| Formula | System | Functional | Remark | Result |
|---|---|---|---|---|
| the reaction HCHO* → CH2* + O* on Mo(110) precovered with 1.1 PhMe per nm² | 1.75 nm² cell | rev-vdW-DF2 | this method missed its lab check on clean surfaces' barriers | barrier height from the adsorbed reactant to the transition state 0.40 eV; reverse activation energy relative to the separately adsorbed products 1.93 eV |
| amorphous In-Ga-Zn-O (In:Ga:Zn = 2:1:2) | In atom (with a share of the trapped electrons; neighbours O at 2.17, 2.20 and 2.42 Å; nearest metal Ga at 3.08 Å; 2.93 Å from the defect) at interstitial H (charge -1; as a hydroxyl; nearest metals In at 2.6 Å, In at 2.6 Å, Zn at 2.8 Å, In at 2.9 Å and Zn at 3.1 Å) | r²SCAN ΔSCF | not checked against measurements; a learned potential made the glass; it may ionize in a larger cell; metals trap two of the electrons, and in HSE06 such forms are almost never as stable as charge +1; without the cell's charged background, about 0.2 eV higher per unit of positive charge | In 3d core-level shift (CLS) from the mean In binding energy in the pristine film -0.69 eV |
| Ga replacing As near the interface between an Al$_2$O$_3$ overlayer and cation-terminated In$_{0.5}$Ga$_{0.5}$As(001) | 0.7 Å into the In0.5Ga0.5As from interface 2, the lower cation-terminated (001) face of In0.5Ga0.5As against Al2O3, at a site bonded to 2 Ga + 2 In, Fermi level at the VBM of In0.5Ga0.5As, against α-Ga and grey As | r2SCAN | one site in one model; includes a wider rearrangement of the stack; not converged with the cell's size; not checked against measurements | defect formation energy E$_f$ for q = 0 1.22 eV |
| rhombohedral perovskite AlLaO$_3$ | $\mathrm{Si_{O}}$ defect | DD-RSH-CAM | r2SCAN misplaces the host's 4f levels; an unsure finite-size correction; the host's gap may be too wide | transition level (4+/6+) above E$_v$ 3.49 eV; transition level (4+/6+) below E$_c$ 2.93 eV |